Computed values

* Sn2CdO2Cl2 (C2/m): r2SCAN+rVV10 (remark: without LO-TO splitting) highest-frequency Γ mode without LO–TO splitting 464 cm⁻¹
* Pd4Ag (C2/m, monoclinic): PBEsol (remark: doubtful: it relaxed to a cell whose proportions differ from the given one's by over 8%) volume 14.9 Å^3/atom
* CrMo2Co6Zn3 (Cmmm): vdW-DF DOS within ~0.4 eV of EF 0.923 states/eV per atom
* Pb3SnS4 (C2/m), -1.5% biaxial strain in the (001) plane: r2SCAN a-axis lattice constant 13.71 Å, cell length b 4.134 Å, unit-cell edge length c 7.365 Å, mass per unit volume 7.031 g/cm3, average nearest-neighbor distance 2.921 Å, shortest Pb–neighbor distance in the first coordination shell 2.943 Å